Simulation summary

α-alumina, Zn(Al)–Hᵢ, most stable geometry for each charge state by r2SCAN (remark: not checked against measurements) => defect relaxation volume for q = 0 7.3 Å3, biaxial strain coefficient of the formation energy, (001) plane, tensile strain positive, charge state q = 0 -201 meV/%, dE_f/dε for uniaxial stress ∥ [100] (ε > 0 in tension, q = 0, min. over orientations) -109 meV/%, rate of change of the formation energy with uniaxial-stress tensile strain along [100], q = 0, highest value over orientations -49 meV/%
4H-silicon carbide (P6₃mc), complex of As replacing Si and vanadium replacing Si, most stable geometry for each charge state by HSE06 (remark: the pair may not be bound; not checked against measurements) => ΔV_rel (q = +2, E_F = E_V) 3.9 Å3, defect relaxation volume in charge state +2 at E_F = E_CBM 4.7 Å3, rate of change of the formation energy with equibiaxial tensile strain in (001), charge +2, Fermi level at the top of the valence band -190 meV/%, minimum ∂E_form/∂ε over orientations, uniaxial tension along [100] with lateral relaxation, charge state +2, Fermi level at E_v -76 meV/%, max. dE_f/dε over orientations (uniaxial stress ∥ [100], tensile ε > 0, q = +2, E_F = E_VBM) -75 meV/%
HfO2 (Pca21), interstitial Cr, in the lowest form on its migration path by r2SCAN (remark: not checked against measurements) => defect relaxation volume for q = 0 11.2 Å3